Crystal  Space group  System  Method  Remark  Result  experiment
NiWO4  P21/c  -  BEEF-vdW  doubtful: it includes the strain energy of another functional's geometry  formation energy per atom -1.6 eV/atom  NiWO4 (monoclinic, P2/c): formation enthalpy -1.9499 eV/atom (298 K)
ordered CdS0.6Te0.4  R3m  -  r²SCAN  -  lattice parameter along the a axis 4.344 Å; c-axis length 53.35 Å  -
ordered In0.4Al0.6N (100)  C2  3.6 Å thick layer  HSE  -  VBM depth below vacuum 5.1 eV  -
C3N4Zr7  Cm  neutral vacancy on the C sublattice (V_C) (site 1 of 3), vs. pure elements, 42 atoms/cell  GGA-PBEsol  -  formation energy E_f 1.3 eV  -
As3MgRh6Si  P-6m2  -  GGA-PBEsol  -  near-Fermi-level density of states (DOS, window half-width ≈ 0.4 eV) 0.451 states/eV per atom  -
BaInSnZn2  -  (100)-oriented slab, ≈9-Å-thick layer with the outermost In substituted by Ga, indices in the ordered crystal's lattice basis  r²SCAN  -  electron work function 3.4 eV  -
CrGa2S4  P-3m1  -  PBEsol+DMFT  -  largest screened d-shell local moment in the paramagnetic phase 3.877 μ_B; largest unscreened (instantaneous) d-shell local moment 4.004 μ_B  -
CaIrO3-type GeMgO3 (110)  -  8.1 Å thick layer  HSE  -  surface energy per unit area 1.5 J/m2  -